{"formula": "TlMgScCl6", "sg": "P-31c", "xc": "r2SCAN+rVV10", "electric field gradient Vzz at Tl [×10²¹ V/m²]": -4.58, "Tl-site field-gradient asymmetry parameter": 0.00, "electric field gradient Vzz at Mg [×10²¹ V/m²]": -0.035, "Mg-site field-gradient asymmetry parameter": 0.00, "Mg quadrupolar coupling constant CQ (absolute value) [MHz]": 0.166, "highest pure quadrupole resonance frequency of magnesium [MHz]": 0.050}
{"formula": "HfNbSi2P2", "sg": "P4mm", "xc": "r2SCAN", "electric field gradient Vzz at Hf [×10²¹ V/m²]": 0.58, "Hf-site field-gradient asymmetry parameter": 0.00, "Hf quadrupolar coupling constant CQ (absolute value) [MHz]": 47.6, "highest pure quadrupole resonance frequency of hafnium [MHz]": 10.2, "electric field gradient Vzz at Nb [×10²¹ V/m²]": -4.00, "Nb-site field-gradient asymmetry parameter": 0.00}
{"formula": "Bi₂CaSe₄", "sg": "R3̄m, no. 166", "xc": "r2SCAN+rVV10", "electric field gradient Vzz at Ca [×10²¹ V/m²]": -0.137, "Ca-site field-gradient asymmetry parameter": 0.00, "Ca quadrupolar coupling constant CQ (absolute value) [MHz]": 0.136, "highest pure quadrupole resonance frequency of calcium [MHz]": 0.029, "electric field gradient Vzz at Bi [×10²¹ V/m²]": 2.91, "Bi-site field-gradient asymmetry parameter": 0.00}
{"formula": "Rb2KNpCl6", "sg": "P21/c", "xc": "r2SCAN+U", "electric field gradient Vzz at Rb [×10²¹ V/m²]": -1.94, "Rb-site field-gradient asymmetry parameter": 0.72, "Rb quadrupolar coupling constant CQ (absolute value) [MHz]": 6.25, "highest pure quadrupole resonance frequency of rubidium [MHz]": 3.39, "electric field gradient Vzz at K [×10²¹ V/m²]": -0.32, "K-site field-gradient asymmetry parameter": 0.90}